Simulation summary

Formula  Symmetry  Functional  Result
WHoO4Br  P-1  r2SCAN  me* at 24° from b 1.4 m0; effective electron mass at 20° to the a* axis 1.8 m0; effective mass of electrons at an angle of 13° to [011] 2.2 m0
WTa3Ba2O12  R-3m  r2SCAN+U  effective mass of conduction electrons within the a–b plane 3.7 m0; electron effective mass along c 1.5 m0
Ag2HfF6  P-62m  r2SCAN  effective mass of conduction electrons within the a–b plane 0.55 m0; electron effective mass along c 0.59 m0
Ti2GeO6  Ibam  r2SCAN  electron effective mass me* along the a direction 1.5 m0; electron effective mass along [010] 3.7 m0; electron effective mass along c 5.7 m0
ScBi2O4F  P4/mmm  r2SCAN  effective mass of conduction electrons within the a–b plane 0.28 m0; electron effective mass along c 0.30 m0
Bi2Ca4Te  I-42d  r2SCAN+rVV10  effective mass of conduction electrons within the a–b plane 1.5 m0; electron effective mass along c 1.4 m0
Ca2AlO3Br  P4/nmm  r2SCAN+rVV10  effective mass of conduction electrons within the a–b plane 0.61 m0; electron effective mass along c 41 m0
TaBa2O3N  Cmcm  r2SCAN  electron effective mass along c 0.18 m0; electron effective mass along [010] 0.29 m0
MnRb6S4  P63mc  r2SCAN+rVV10  effective mass of conduction electrons within the a–b plane 0.49 m0; electron effective mass along c 0.51 m0
CsRb2PuCl8  P2/m  r2SCAN+rVV10  electron effective mass along c 4.9 m0
C20H32Ag2N6O6P2  P-1  r2SCAN+rVV10  electron effective mass along a direction 8° from [100] 3.3 m0; effective electron mass at 15° to the b* axis 15 m0
AlInMnS4  Imma  r2SCAN  electron effective mass along c 0.27 m0; electron effective mass me* along the a direction 0.33 m0; electron effective mass along [010] 0.47 m0
Na4Sm3BiSe8  R-3m  r2SCAN+rVV10  effective mass of conduction electrons within the a–b plane 0.61 m0; electron effective mass along c 0.78 m0
Mn2Li14Se9  P-3  r2SCAN  effective mass of conduction electrons within the a–b plane 1.0 m0; electron effective mass along c 1.2 m0
ScY2K3S6  C2/m  r2SCAN+rVV10  electron effective mass along [010] 0.57 m0; electron effective mass along a direction 5° from [100] 0.61 m0; electron mass 5° off the ab-plane normal 0.88 m0
Sr2CaP4  Fdd2  r2SCAN+rVV10  electron effective mass along c 0.37 m0; electron effective mass along [010] 0.43 m0; electron effective mass me* along the a direction 3.3 m0
Cd3Sr4Li2P6  Cmcm  r2SCAN  electron effective mass me* along the a direction 0.53 m0; electron effective mass along c 0.75 m0; electron effective mass along [010] 0.82 m0
CrScCu2O4  P-3m1  r2SCAN+U  effective mass of conduction electrons within the a–b plane 0.95 m0; electron effective mass along c 1.5 m0
C4H11ClSi  Pna21  r2SCAN+rVV10  electron effective mass along c 0.60 m0; electron effective mass along [010] 6.0 m0; electron effective mass me* along the a direction 7.0 m0
Nb2Pr2O7Cl2  C2/m  r2SCAN  electron effective mass along [010] 1.9 m0; electron effective mass along c 4.0 m0
GaNiCuF6  P-31c  r2SCAN+U  effective mass of conduction electrons within the a–b plane 0.49 m0; electron effective mass along c 0.53 m0
SrTm2S4  Pnma  r2SCAN  electron effective mass along [010] 0.29 m0; electron effective mass along c 0.65 m0; electron effective mass me* along the a direction 1.0 m0
HgGdCsSe3  Cmcm  r2SCAN+rVV10  electron effective mass me* along the a direction 0.26 m0; electron effective mass along c 0.26 m0; electron effective mass along [010] 0.50 m0
TiNiO3  P1  r2SCAN+U  electron effective mass me* along the a direction 7.0 m0; effective electron mass at 5° to the b* axis 38 m0